Computed values

PBEsol on HSE06 geometries run on MgO [Fm-3m], Tc on Mg's site, charge +2, spin 3/2, about Oh symmetry finished: net spin on all the Mg atoms = 0.05 electrons, net spin on all the O atoms = 0.75 electrons, net spin on all the Tc atoms = 2.20 electrons